Simulation summary

Within DFT (PBEsol), Ir substituting for Co (next to 4 Mn and 8 Ni) in MnFeCo2Ni4 (space group P4/mmm) (1 in 8) (remark: doubtful) is found to have a cell spin magnetic moment of 42.17 μB.
Within DFT (PBEsol), P substituting for Se (site 2 of 5) in Cd7ZnSe5Te3 (space group Pm) (1 in 10) (remark: doubtful: the moment doesn't fit the electron count, so bands are partly filled on this k-mesh) is found to have a cell spin magnetic moment of 0.504 μB and a maximum spin magnetic moment on a single atom of 0.120 μB.
Within hybrid DFT (HSE06), neutral Hf on the vanadium site in HfTaV₂Ge₂ (space group P4mm, tetragonal) (24-atom host supercell, chemical potentials taken from the elemental phases) (remark: doubtful: it includes the strain energy of another functional's geometry) is found to have an energy of formation of 0.80 eV.
A (100) film of Sc₃SiN (thickness: approx. 9 Å, indexing: ordered cell, substitution: In for outermost Sc) was studied in hybrid DFT (HSE06), where its density of states N(E) averaged over approximately E_F ± 0.2 eV equals 0.378 states/eV per atom.
Cu4Tl3InTe8 (space group C2) was studied in SevenNet-l3i5 (machine-learned potential), where its transverse wave speed c_T in a polycrystalline solid equals 1.403 km/s and its Debye temperature (elastic) equals 148.3 K.
Within r2SCAN+SOC, Y2Ga2Se (space group R-3m) is found to have a density of states N(E) averaged over approximately E_F ± 0.4 eV of 0.216 states/eV per atom.
The neutral C vacancy in Sc₃SiC (space group Pm3̄m, cubic) (35-atom host supercell) was studied in DFT (r2SCAN), where its density of states N(E) averaged over approximately E_F ± 0.4 eV equals 0.578 states/eV per atom.
Within SevenNet-l3i5 (machine-learned potential), a Te-for-Br substitution (6-fold site) in RbLiBr₂ (space group P4/nmm, tetragonal) (1 out of 16) (remark: doubtful: the cell's symmetry or starting geometry may have kept it from a lower structure) is found to have an energy of substitution of 2.64 eV.